DFT results

Within DD-PBE0 on HSE06 geometries, the Ga-Pt pair (GaSi–PtSi) in Si-I (charge 0, spin 1/2, about Cs symmetry, nucleus: Si with 4 Si at 2.35 to 2.36 Å, 5.99 Å from the atom with the most spin, mean of 2 alike) is found to have a net spin within the atom's Voronoi cell of 0.019 electrons. Au replacing Ga (AuGa) in zincblende GaP (charge -1, spin 1/2, about Cs symmetry, nucleus: P with 4 Ga at 2.36 to 2.38 Å, 7.69 Å from the atom with the most spin, mean of 2 alike) was studied in PBEsol on HSE06 geometries, where its net spin within the atom's Voronoi cell equals 0.025 electrons. Within DFT-HSE06, the N-Ta pair (NO–TaHf) in m-HfO₂ (charge -1, spin 1/2, on the O site with 4 Hf at a mean 2.20 Å, about C1 symmetry, nucleus: Hf with 6 O at 2.06 to 2.26 Å and 1 N at 2.11 Å, 3.48 Å from the atom with the most spin) is found to have a net spin within the atom's Voronoi cell of 0.010 electrons, a local s-channel spin population (PAW-sphere projection) of 0.001 electrons and a d-orbital spin population in the atom's PAW sphere of 0.009 electrons. P on Si's site next to a vacancy of Si in 3C-SiC [F-43m] (3C polytype, charge 0, spin 3/2, about Cs symmetry, nucleus: Si with 4 C at 1.84 to 1.90 Å, 1.84 Å from the atom with the most spin) was studied in DFT-HSE06, where its net spin within the atom's Voronoi cell equals 0.010 electrons, its local s-channel spin population (PAW-sphere projection) equals -0.003 electrons, its spin-up minus spin-down p occupation in the atom's PAW sphere equals -0.007 electrons and its d-orbital spin population in the atom's PAW sphere equals 0.011 electrons. Within PBEsol on HSE06 geometries, Cr on Zr's site in monoclinic ZrO2 [P21/c] (charge +1, spin 1/2, about C1 symmetry, nucleus: Cr with 6 O at 1.62 to 2.28 Å, part of the defect and with the most spin) is found to have a net spin within the atom's Voronoi cell of 1.018 electrons. Within DFT-HSE06, the vacancy-F pair (V_Ge–Fᵢ) in diamond-cubic Ge [Fd-3m, No. 227] (at the measured lattice, charge 0, spin 1/2, about Cs symmetry, nucleus: Ge with 4 Ge at 2.44 to 2.46 Å, 4.03 Å from the atom with the most spin, mean of 2 alike) (remark: sensitive to the k-mesh) is found to have a net spin within the atom's Voronoi cell of 0.033 electrons, a local s-channel spin population (PAW-sphere projection) of 0.005 electrons, a spin-up minus spin-down p occupation in the atom's PAW sphere of 0.014 electrons and a d-orbital spin population in the atom's PAW sphere of 0.001 electrons. Within DFT-HSE06, the Al-W pair (AlZr–WHf) in ordered Hf₀.₅Zr₀.₅O₂ [Pc, No. 7] (polar orthorhombic phase, Hf and Zr in alternate (001) planes, charge -2, spin 3/2, about C1 symmetry, nucleus: W with 6 O at 2.08 to 2.24 Å, part of the defect and with the most spin) is found to have a net spin within the atom's Voronoi cell of 2.210 electrons, a local s-channel spin population (PAW-sphere projection) of 0.120 electrons, a spin-up minus spin-down p occupation in the atom's PAW sphere of 0.005 electrons, a d-orbital spin population in the atom's PAW sphere of 2.043 electrons and a f-orbital spin population in the atom's PAW sphere of 0.002 electrons. Hf on La's site next to N on O's site in hexagonal La2O3 [P-3m1] (charge +1, spin 1/2, on the O site with 6 La at a mean 2.73 Å, about C1 symmetry, nucleus: Hf with 5 O at 2.04 to 2.19 Å and 1 N at 2.32 Å, part of the defect, 2.32 Å from the atom with the most spin) was studied in DFT-HSE06 (remark: this charge is never the stable one), where its net spin within the atom's Voronoi cell equals -0.012 electrons, its local s-channel spin population (PAW-sphere projection) equals -0.001 electrons and its d-orbital spin population in the atom's PAW sphere equals -0.011 electrons. Within r2SCAN on HSE06 geometries, O on P's site next to S on P's site in zinc-blende InP [F-43m] (charge +1, spin 1/2, about Cs symmetry, nucleus: In with 1 O at 2.31 Å, 2 P at 2.58 Å and 1 S at 2.72 Å, with the most spin) (remark: this charge is never the stable one) is found to have a net spin within the atom's Voronoi cell of 0.144 electrons. Within r2SCAN on HSE06 geometries, the Sc-N pair (Sc_Ga–Nᵢ) in wurtzite GaN (charge +1, spin 1, about Cs symmetry, nucleus: Sc with 6 N at 2.03 to 2.64 Å, part of the defect, 2.12 Å from the atom with the most spin) is found to have a net spin within the atom's Voronoi cell of 0.062 electrons. Within PBEsol on HSE06 geometries, Cr replacing Si (CrSi) in sinoite (Si₂N₂O) (charge -1, spin 3/2, about C1 symmetry, nucleus: Si with 1 O at 1.63 Å and 3 N at 1.68 to 1.74 Å, 3.17 Å from the atom with the most spin) is found to have a net spin within the atom's Voronoi cell of 0.013 electrons.